First-principles data

We ran DFT (LDA) on monoclinic ordered Ge₀.₅Si₀.₅O₂ (P2₁) (remark: doubtful: it includes the strain energy of another functional's geometry) and found that its E_form is -2.5 eV per atom.
We ran DFT-r2SCAN on tetragonal LaGe₂TaO₈ (I4̄m2) (remark: doubtful: it includes the strain energy of another functional's geometry) and found that its E_form is -2.5 eV per atom.